transition-state theory on r²SCAN+rVV10 (no better than guessing on published processes) gives the initial uptake of RuO4 with no inhibitor on bare ruthenium(10-10) versus amorphous SiO2, OH coverage 4.1 nm⁻² (precursor at 10 Pa) (remark: this method missed its lab check on sticking probabilities; first steps on ideal surfaces, not a film's selectivity; one patch of a glass that a learned potential made; the limits are for a further step that takes 1 s or no time; the slab has a lower form; this approach missed its lab check on selectivity; uptake on Ru(10-10) may be too high) a log10 uptake-rate ratio, Ru(10-10) over SiO2, at 150 °C (lower bound) of 11.3, a log10 uptake-rate ratio, Ru(10-10) over SiO2, at 250 °C (lower bound) of 10.0, a log10 uptake-rate ratio, Ru(10-10) over SiO2, at 350 °C (lower bound) of 9.1, a log10(uptake rate on Ru(10-10) / uptake rate on SiO2) at 150 °C, upper limit of 23.4, a log10(uptake rate on Ru(10-10) / uptake rate on SiO2) at 250 °C, upper limit of 22.0 and a log10(uptake rate on Ru(10-10) / uptake rate on SiO2) at 350 °C, upper limit of 21.1.